PBEsol predicts that a neutral V vacancy in VCo6Ge in P4/mmm (32-atom cell, from the pure elements) (remark: doubtful) has a ΔE$_{f}$ of 3.16 eV. r²SCAN+D3(BJ)-ATM gives a neutral Sn vacancy defect in Zn$_{3}$Sn$_{2}$O$_{7}$ in Cmc2$_{1}$ (48 atoms per supercell, pure elements as reference) a ΔE$_{f}$ of 11.17 eV. r²SCAN+rVV10 gives a neutral B vacancy defect in RaCuB$_{2}$O$_{5}$ in C2 (27 atoms per supercell, pure elements as reference) a ΔE$_{f}$ of 9.33 eV. r²SCAN gives a neutral Y vacancy defect in YCoGe in P4/nmm (24 atoms per supercell, pure elements as reference) a ΔE$_{f}$ of 3.21 eV.